First-principles data

Within PBEsol ΔSCF on r2SCAN+rVV10 geometries, a surface Hf atom (bonded to 6 O, and to F of the adsorbate; 0.8 Å below the adsorbate-free surface's top heavy atom) beside reacted ClF3 (split into ClF (on O) and 2 × F (on Hf)) on clean (-111) face of HfO$_{2}$ in the monoclinic phase (coverage 0.76 per nm²) (remark: its lab check passed, but had no case like this; its calibration, in a metal, may not carry over; other products may be lower; less sure for a transition metal in a compound) is found to have a Hf 4f7/2 core-electron binding energy (CEBE) from the adsorbate-free substrate's vacuum level on a scale anchored to one measured line of 21.19 eV.